{"formula": "single-silanol-terminated (101) surface of α-cristobalite SiO2 with a hydroxyl density of 4.9 nm⁻²", "case": "etch step (*NH)SiF2(CH3) + HF(g) + H2O(g) → *NH2 + H2O(g) + SiF3(CH3)(g) (HF breaking the last Si-N back bond, with H2O as the proton's relay), 1.63 nm² cell", "xc": "transition-state theory on HSE06-D3(BJ)//r2SCAN+rVV10 with a ωB97M-V cluster correction", "remark": "r2SCAN+rVV10 missed its lab check on barriers; the products lie above the transition state", "log10 of the rate constant of crossing the barrier in s⁻¹ (from the adsorbed state, 25 °C)": 0.4, "log10 of the rate constant of crossing the barrier in s⁻¹ (from the adsorbed state, 250 °C)": 5.2, "log10 of the rate constant of crossing the barrier in s⁻¹ (from the adsorbed state, 600 °C)": 7.6}